1. model 3 of the polar SiO2/4H-SiC interfaces, O atom (bonded to 2 Si at 1.64 to 1.66 Å with an angle of 135°; 2.6 Å from the defect's centre; 1.7 Å into the amorphous SiO2 from the interface at the C face (000-1) of 4H-SiC) at an O vacancy (charge 0; 1.7 Å into the amorphous SiO2 from the interface at the C face (000-1) of 4H-SiC) in a stack: r²SCAN ΔSCF on HSE06 geometries (remark: atoms' shifts narrowly missed their lab check; one small model of the interface) oxygen 1s binding energy minus its average over the interior of the amorphous SiO2 lacking the defect -0.76 eV
2. amorphous Al2O3/amorphous InGa3Zn2O8 heterostructure, O atom (bonded to 2 Al at 1.76 to 1.91 Å and 1 In at 2.11 Å; 0.9 Å into the amorphous Al2O3 from the interface) in a stack: PBEsol ΔSCF on HSE06 geometries (remark: atoms' shifts narrowly missed their lab check; one small model of the interface) core-level shift (CLS) of O 1s from its mean binding energy at interior sites of the amorphous Al2O3 -0.38 eV, ΔEB(O 1s, initial state) relative to the amorphous Al2O3 interior mean 0.18 eV, final-state (relaxation) component of the O 1s chemical shift referenced to the mean peak position inside the amorphous Al2O3 -0.56 eV
3. pristine α-Al2O3(1-102), O atom (bonded to H and C, and to Al of the surface; donating an H bond to O) of intact adsorbed MeOH, surface coverage 0.82 nm⁻²: r²SCAN ΔSCF on r²SCAN+rVV10 geometries (remark: not checked against measurements) O 1s BE shift from O bonded to H and C in methanol vapor -0.41 eV, initial-state part of the O 1s shift (relative to O bonded to H and C in gaseous MeOH) 1.36 eV, final-state (screening) part of the O 1s shift (relative to O bonded to H and C in gaseous MeOH) -1.77 eV
4. amorphous InGaZnO_x (In/Ga/Zn molar ratio 1/4/1), O atom (neighbours Ga at 1.80 Å (which has 4 O), Ga at 2.03 Å (3 O), In at 2.11 Å (5 O); 3.17 Å from the defect) at an O vacancy (charge 0; the missing O was bonded to 1 In and 3 Ga; nearest metals Ga at 1.5 Å, Ga at 2.0 Å, Ga at 2.4 Å, In at 2.5 Å and Ga at 3.2 Å): LAK ΔSCF on r²SCAN geometries (remark: not checked against measurements; a learned potential made the glass) O 1s binding energy relative to the average for oxygen in the defect-free film -0.25 eV